{"compound": "In₂GaBi₂", "space_group": "Ibam, orthorhombic", "method": "r2SCAN+rVV10", "⟨q_Bader⟩(In) [e]": 0.15, "⟨q_Bader⟩(Ga) [e]": -0.10, "⟨q_Bader⟩(Bi) [e]": -0.11}
{"compound": "RbKTe", "space_group": "Pnma, orthorhombic", "method": "r2SCAN+rVV10", "electron effective mass m* [m_0]": 0.27}
{"compound": "Pt6ZnAl", "space_group": "P4/mmm", "method": "r²SCAN", "volume per atom [Å^3/atom]": 15}
{"compound": "Rb₃MnF₅", "space_group": "I4/mcm, tetragonal", "method": "r2SCAN+U shifted to the HSE06 gap", "static refractive index n(0)": 1.45, "ε∞": 2.11, "real part of the complex refractive index at 589 nm": 1.46, "long-wavelength birefringence": 0.003, "Δn at 589 nm": 0.003, "νd": 81}
{"compound": "NiGaCr4S8", "space_group": "F-43m", "method": "HSE", "calculated VBM–CBM gap [eV]": 1.4}
{"compound": "Sc5Ge2Bi", "space_group": "I4/mcm", "method": "r²SCAN", "volume per atom [Å^3/atom]": 22}
{"compound": "La₂Zn₄GaGe₃", "space_group": "P4̄m2, tetragonal", "method": "r²SCAN", "unscreened Drude plasma energy [eV]": 4.05, "minimum principal-axis bare plasma energy ħω_p,min [eV]": 2.05, "lowest volume plasmon energy Ep [eV]": 13.41, "solar absorptivity of the opaque material [%]": 40, "luminous transmittance of a 10 nm thick film [%]": 18, "hyperbolic bandwidth [eV]": 0.07}
{"compound": "Cs₂PbNp₃S₈", "space_group": "R3m, rhombohedral", "method": "r2SCAN+rVV10 shifted to the HSE06 gap", "static refractive index n(0)": 2.21, "ε∞": 4.90, "real part of the complex refractive index at 589 nm": 2.39, "long-wavelength birefringence": 0.207, "Δn at 589 nm": 0.303, "E_onset (direct absorption, α = 1/μm) [eV]": 2.44}
{"compound": "Sc₂W₃Si₄", "space_group": "Pnma, orthorhombic", "method": "r²SCAN", "number of electrons in occupied 3d states per Sc atom": 2.0, "centre of gravity of the occupied Sc 3d states with respect to the Fermi energy [eV]": -2.64, "number of electrons in occupied 5d states per W atom": 5.3, "centre of gravity of the occupied W 5d states with respect to the Fermi energy [eV]": -3.02, "number of electrons in occupied 3p states per Si atom": 2.9, "centre of gravity of the occupied Si 3p states with respect to the Fermi energy [eV]": -4.13}
{"compound": "Nb₆FeSn₂", "space_group": "P6̄2m, hexagonal", "method": "r²SCAN", "niobium 4d density of states at the Fermi energy per eV per niobium atom": 0.75, "iron 3d density of states at the Fermi energy per eV per iron atom": 0.72, "tin 5s density of states at the Fermi energy per eV per tin atom": 0.008, "tin 5p density of states at the Fermi energy per eV per tin atom": 0.068}
{"compound": "Ba3Mn2Ge4O14", "space_group": "C2", "method": "r2SCAN+U", "bulk-to-shear modulus ratio": 3.58, "longitudinal sound velocity [km s⁻¹]": 4.97, "shear sound velocity [km s⁻¹]": 2.24, "mean sound speed [km s⁻¹]": 2.53, "Debye temperature TD [K]": 309, "κph,min [W m⁻¹ K⁻¹]": 0.88}
{"compound": "Sc₆MgIn₅", "space_group": "Immm, orthorhombic", "method": "r²SCAN", "scandium 3d density of states at the Fermi energy per eV per scandium atom": 0.95, "indium 5s density of states at the Fermi energy per eV per indium atom": 0.014, "indium 5p density of states at the Fermi energy per eV per indium atom": 0.14}
{"compound": "MoNi₈Ir₂", "space_group": "P1̄, triclinic", "method": "r²SCAN", "EFG tensor eigenvalue Vzz for Mo [×10²¹ V/m²]": -6.12, "EFG asymmetry (Mo)": 0.32, "Mo NQCC (absolute value) [MHz]": 3.25, "position of the highest-frequency peak in the molybdenum NQR spectrum [MHz]": 0.958}
{"compound": "Cu₃Zn₂Al", "space_group": "Cmmm, orthorhombic", "method": "r²SCAN", "remark": "metallic, and in good metals electrons carry most of the heat", "bulk-to-shear modulus ratio": 2.89, "longitudinal sound velocity [km s⁻¹]": 5.09, "shear sound velocity [km s⁻¹]": 2.48, "mean sound speed [km s⁻¹]": 2.79, "Debye temperature TD [K]": 357, "κph,min [W m⁻¹ K⁻¹]": 1.0}
{"compound": "Ca₄Al₃Si", "space_group": "Pmm2, orthorhombic", "method": "r²SCAN", "volume per atom [Å^3/atom]": 27}
{"compound": "Eu2Fe2Ge2C", "space_group": "C2/m", "method": "r²SCAN", "magnetic moment at the Eu site [Bohr magnetons]": 6.61}